Simulation summary

[PBEsol] GaHf3Mn2N (Fd-3m, no. 227): mass density = 12.07 g/cm3, energy relative to competing phases = 62 meV/atom, total DOS at the Fermi energy = 0.83 per eV per atom
[r2SCAN] BSc3Sn4 (P-1, no. 2): mean atomic volume = 21.1 Å3/atom
[r2SCAN+rVV10] (110)-oriented KMoNbO6 surface (P4_1, no. 76): surface formation energy = 0.68 J/m2
[r2SCAN+rVV10] Y3RuSb6 (P21/c): net magnetic moment μ = 0.00 Bohr magnetons per atom